{"compound": "RbIBr₂ (rubidium dibromoiodate)", "space_group": "R-3m, #166", "system": "using the KIBr₂ cell parameters", "method": "DFT-PBEsol", "softest optical mode frequency at q = 0 (negative if unstable) [cm-1]": 59.43, "mean high-frequency relative permittivity": 3.060, "directionally averaged long-wavelength refractive index": 1.749, "signed birefringence (nε − nω)": 0.645}
{"compound": "Ca₂ZnO₃", "space_group": "P-3m1, #164", "method": "DFT (LDA)", "softest optical mode frequency at q = 0 (negative if unstable) [cm-1]": 105.1, "mean high-frequency relative permittivity": 4.290, "directionally averaged long-wavelength refractive index": 2.071, "signed birefringence (nε − nω)": -0.043}
{"compound": "MgZn₃S₂Se₂", "space_group": "P3m1, #156", "method": "DFT-PBEsol", "softest optical mode frequency at q = 0 (negative if unstable) [cm-1]": 42.28, "basal-plane (⊥ c) lattice thermal conductivity at T = 300 K [W/(m·K)]": 13.11}
{"compound": "LaAuSe₂", "space_group": "C2/m, #12", "system": "biaxially strained by -3% in the (001) plane", "method": "r2SCAN+D3(BJ)", "softest optical mode frequency at q = 0 (negative if unstable) [cm-1]": 33.29}
{"compound": "Al₈P₄As₃Sb", "space_group": "P3m1, #156", "system": "[11-20] axis strained uniaxially by -2.25%", "method": "SevenNet-0 (machine-learned potential)", "softest optical mode frequency at q = 0 (negative if unstable) [cm-1]": 31.66}
{"compound": "Al₃Au₄Zn", "space_group": "P4/mmm, #123", "method": "PET-MAD-S 1.6 (machine-learned potential)", "softest optical mode frequency at q = 0 (negative if unstable) [cm-1]": 23.47}
{"compound": "BTe", "space_group": "Fmm2, #42", "method": "rVV10", "softest optical mode frequency at q = 0 (negative if unstable) [cm-1]": 82.63}
{"compound": "Hg4Se3S", "space_group": "Amm2", "system": "-4.5% uniaxial strain along [010], other dimensions held", "method": "DFT (r2SCAN)", "softest optical mode frequency at q = 0 (negative if unstable) [cm-1]": -26.86}